Computed values

When Nb3Ru2Mo4 (P-3m1) is calculated with DFT-PBEsol, the lowest optical phonon at the zone centre (negative if imaginary) is 114.2 cm⁻¹.
We ran DFT-PBEsol on CdZnSe2 (P3m1) ((0001) in-plane biaxial strain of -2.4%) and found that its lowest optical phonon at the zone centre (negative if imaginary) is 38.68 cm⁻¹.
When SrMg2Cu2 (I4/mmm) is calculated with DFT-r2SCAN, the lowest optical phonon at the zone centre (negative if imaginary) is 106.9 cm⁻¹.
When TaW2Ru (Fm-3m) is calculated with PET-MAD-S 1.6 (machine-learned potential), the lowest optical phonon at the zone centre (negative if imaginary) is 144.3 cm⁻¹.